Computed values

## pristine p(2×2)-reconstructed Si(100) with buckled dimers, Cl atom (in CH3AlCl; bonded to Al) of reacted AlMe2Cl (split into CH3AlCl (on Si) and CH3 (on Si)), surface coverage 0.85 nm⁻²
r²SCAN ΔSCF on r²SCAN+rVV10 geometries results
remark: not checked against measurements; other products may be lower
core-level Cl 2p3/2 binding-energy shift (relative to Cl bonded to Al in gaseous AlMe2Cl): -1.99 eV
initial-state part of the Cl 2p3/2 shift (relative to Cl bonded to Al in gaseous AlMe2Cl): -0.22 eV
final-state (screening) part of the Cl 2p3/2 shift (relative to Cl bonded to Al in gaseous AlMe2Cl): -1.77 eV

## pristine Mo(110), Cl atom (in Cl3Mo; bonded to Mo, and to 3 Mo of the surface) of the adsorbed product of the step MoCl4* → MoCl3* + Cl* (earlier: MoCl5 dissociates at its bond to Cl), surface coverage 0.89 nm⁻²
RPBE ΔSCF on r²SCAN+rVV10 geometries results
remark: not checked against measurements; the product may have lower forms
Cl 2p3/2 core-level shift (CLS) from Cl bound to H in gas-phase HCl after conversion to the vacuum scale by adding the adsorbate-free surface's work function: -3.37 eV

## clean amorphous InGaZnO4, Cl atom (bonded to Mo, and to In of the surface) of intact adsorbed MoO2Cl2, surface coverage 0.86 nm⁻²
r²SCAN ΔSCF on r²SCAN+rVV10 geometries results
remark: not checked against measurements; one small patch, and a learned potential made the glass; partly dissociated, with a bond stretched by over 18%; at best metastable, as a reacted form is lower
Cl 2p3/2 CLS vs. Mo-bonded Cl in gas-phase MoO2Cl2: -1.69 eV
Cl 2p3/2 BE shift, initial-state part (reference: Cl bonded to Mo in gas-phase MoO2Cl2): -0.33 eV
final-state contribution to the Cl 2p3/2 core-level shift relative to Cl bonded to Mo in gas-phase MoO2Cl2: -1.36 eV

## pristine Ru(0001), Cl atom (bonded to 3 Ru of the surface) of the adsorbed product of the step MoCl5 → MoCl4* + Cl*, surface coverage 0.99 nm⁻²
RPBE ΔSCF on r²SCAN+rVV10 geometries results
remark: not checked against measurements; the product may have lower forms
Cl 2p3/2 core-level shift (CLS) from Cl bound to H in gas-phase HCl after conversion to the vacuum scale by adding the adsorbate-free surface's work function: -3.69 eV

## pristine TiN (100) facet, Cl atom (bonded to Ti of the surface) of reacted HCl (split into Cl (on Ti) and H (on Ti)), surface coverage 0.86 nm⁻²
PBEsol ΔSCF on r²SCAN+rVV10 geometries results
remark: not checked against measurements; other products may be lower
Cl 2p3/2 core-level shift (CLS) from Cl bound to H in gas-phase HCl after conversion to the vacuum scale by adding the adsorbate-free surface's work function: -6.50 eV

## hydroxylated monoclinic HfO2(-111) surface (2.3 terminal OH/nm², 2.3 bridging OH/nm²), Cl atom (bonded to Zr, and to Hf of the surface; one of 2 alike) of intact adsorbed ZrCl4, surface coverage 0.76 nm⁻²
PBEsol ΔSCF on r²SCAN+rVV10 geometries results
remark: not checked against measurements; at best metastable, as a reacted form is lower; a bond of the surface opens
Cl 2p3/2 CLS vs. Zr-bonded Cl in gas-phase ZrCl4: -2.29 eV

## bare NiAl(110), Cl atom (in Cl3MoO; bonded to Mo, and to Al of the surface; Cl-Mo 2.42 Å, Cl-surface Al 2.39 Å; one of 2 alike) of reacted MoOCl4 (split into Cl3MoO (on Al and Ni) and Cl (on Al and Ni)), coverage 1.08 per nm²
RPBE ΔSCF on r²SCAN+rVV10 geometries results
remark: not checked against measurements; other products may be lower
Cl 2p3/2 core-level shift (CLS) from Cl bound to Mo in gas-phase MoOCl4 after conversion to the vacuum scale by adding the adsorbate-free surface's work function: -2.11 eV

## (0001)-oriented α-Al2O3 with its surface hydroxylated to 15.3 bridging OH per nm², Cl atom (in Cl2HHfO; bonded to Hf; accepting an H bond from O; Cl-Hf 2.46 Å) of the adsorbed product of the step O-HfCl3* + H2O → O-HfCl2(OH)* + HCl (earlier: HfCl4 binds at O-H and loses Cl as HCl), surface coverage 0.73 nm⁻²
HSE06 ΔSCF on r²SCAN+rVV10 geometries results
remark: not checked against measurements; the product may have lower forms
Cl 2p3/2 CLS vs. Hf-bonded Cl in gas-phase HfCl4: -3.60 eV